DFT results

Crystal; Symmetry; Case; Method; Remark; Magnetic moment [μB per atom]
Hf3Fe; #223; -; r2SCAN+rVV10; not the ground state; 0.26
NpSn3; #221; -; HSE06 hybrid DFT; -; 0.00
MnPdPtNi; #47; at the lattice parameters of MnCoPtNi; vdW-DF2; -; 1.06
CrFe3PtNi; Pm; -; vdW-DF2; doubtful; 0.87
Ba2UCrO6; #123; P4/mmm-ordered, unlike-pair fraction 67%; r2SCAN meta-GGA; -; 0.40
VOCl; -; sheet, +2.4% biaxial strain in its plane; r2SCAN meta-GGA; -; 0.67
CrNi5; #123; -; mBEEF; -; 0.58
Zr4FeCu3; #47; -; DFT (PBEsol); -; 0.01
MnFe3PtCo; #25; -; DFT-LDA; doubtful; 0.69
MnFe2Al4; #166; 10 GPa; DFT (PBEsol); doubtful; 0.00
MnB4; #58; -; DFT (PBEsol); -; 0.11
CrPt4; #87; -; r2SCAN meta-GGA; not the ground state; 0.55
Fe4CoPd2Ni; #139; +2.4% equibiaxial strain in (001); DFT (PBEsol); -; 1.75
Au7Ni2In2; #12; at the lattice parameters of Au7Ag2In2; r2SCAN meta-GGA; -; 0.14
FeIn3; #136; at the lattice parameters of RuIn3; DFT (PBEsol); -; 0.28
Ti2FeN; #194; -; DFT (PBEsol); -; 0.14
GdCr2Ge2; I4/mmm; -; DFT (PBEsol); -; 1.40
Cr4TiSe8; P-3m1; -; HSE06 hybrid DFT; -; 0.89
NiAlCl6; #12; +4.5% equibiaxial strain in (100); optPBE-vdW; -; 0.12
Sc2Fe2Al; #71; -; DFT (PBEsol); -; 0.20
CoAg2Cu2; #139; -1% equibiaxial strain in (001); DFT (PBEsol); -; 0.30
Sc4Ti2N; I4/mmm; -; HSE06 hybrid DFT; -; 0.94
Co9AgCu2; P-1; -1.5% biaxial strain in the (001) plane, other dimensions held; r2SCAN meta-GGA; -; 1.38
KNaMnH6; #129; -; DSH; -; 0.33